DFT results

r²SCAN+rVV10 predicts that TlSb (thallium antimonide) (space group C2/m) has a reflectivity for light of wavelength 450 nm of 61 %, a reflectivity for light of wavelength 550 nm of 58 %, a reflectivity for light of wavelength 633 nm of 55 % and a reflectivity for light of wavelength 650 nm of 54 %.

DFT-r2SCAN gives BaNi$_4$P$_4$Sc (space group P4/mmm) a reflectivity for light of wavelength 450 nm of 47 %, a reflectivity for light of wavelength 550 nm of 39 %, a reflectivity for light of wavelength 633 nm of 34 % and a reflectivity for light of wavelength 650 nm of 36 %.

DFT-r2SCAN gives TaV6Mo5 (space group Cmmm) a reflectivity for light of wavelength 450 nm of 56 %, a reflectivity for light of wavelength 550 nm of 60 %, a reflectivity for light of wavelength 633 nm of 59 % and a reflectivity for light of wavelength 650 nm of 60 %.

DFT-r2SCAN gives CuHf$_3$Ni$_8$ (space group R3m) a reflectivity for light of wavelength 450 nm of 56 %, a reflectivity for light of wavelength 550 nm of 61 %, a reflectivity for light of wavelength 633 nm of 65 % and a reflectivity for light of wavelength 650 nm of 66 %.

DFT-r2SCAN predicts that Ni12ZnB5 (space group Immm) has a reflectivity for light of wavelength 450 nm of 58 %, a reflectivity for light of wavelength 550 nm of 60 %, a reflectivity for light of wavelength 633 nm of 62 % and a reflectivity for light of wavelength 650 nm of 62 %.

DFT-r2SCAN predicts that NbSi$_6$Ti$_2$ (space group C222) has a reflectivity for light of wavelength 450 nm of 47 %, a reflectivity for light of wavelength 550 nm of 48 %, a reflectivity for light of wavelength 633 nm of 46 % and a reflectivity for light of wavelength 650 nm of 46 %.

DFT-r2SCAN gives Ag$_2$GaZn$_9$ (space group P4/mmm) a reflectivity for light of wavelength 450 nm of 80 %, a reflectivity for light of wavelength 550 nm of 82 %, a reflectivity for light of wavelength 633 nm of 90 % and a reflectivity for light of wavelength 650 nm of 90 %.

DFT-r2SCAN gives PuNiAs (space group P63/mmc) a reflectivity for light of wavelength 450 nm of 44 %, a reflectivity for light of wavelength 550 nm of 45 %, a reflectivity for light of wavelength 633 nm of 49 % and a reflectivity for light of wavelength 650 nm of 49 %.

DFT-r2SCAN gives AlCa$_2$Ga$_4$Zn$_3$ (space group P-4m2) a reflectivity for light of wavelength 450 nm of 55 %, a reflectivity for light of wavelength 550 nm of 57 %, a reflectivity for light of wavelength 633 nm of 57 % and a reflectivity for light of wavelength 650 nm of 57 %.

DFT-r2SCAN gives ScSnZr$_2$ (space group P4/mmm) a reflectivity for light of wavelength 450 nm of 49 %, a reflectivity for light of wavelength 550 nm of 48 %, a reflectivity for light of wavelength 633 nm of 55 % and a reflectivity for light of wavelength 650 nm of 57 %.

DFT-r2SCAN predicts that In$_2$LaNi$_4$Y$_2$ (space group C2/m) has a reflectivity for light of wavelength 450 nm of 51 %, a reflectivity for light of wavelength 550 nm of 54 %, a reflectivity for light of wavelength 633 nm of 55 % and a reflectivity for light of wavelength 650 nm of 55 %.

DFT-r2SCAN gives BFe$_2$Ga$_2$Y (space group P4/mmm) a reflectivity for light of wavelength 450 nm of 42 %, a reflectivity for light of wavelength 550 nm of 43 %, a reflectivity for light of wavelength 633 nm of 44 % and a reflectivity for light of wavelength 650 nm of 45 %.